Simulation summary

We ran r2SCAN+SOC on a (110)-oriented surface of IrGe$_{2}$ (#225) (4.2 Å thick) and found that its electronic DOS in a window of about ±0.2 eV centered on the Fermi energy is 0.494 states/eV per atom.
We ran r2SCAN on the (100) surface of Zn2In3 (P4/mbm) (3.6 Å film) (remark: doubtful) and found that its electronic DOS in a window of about ±0.2 eV centered on the Fermi energy is 0.659 states/eV per atom.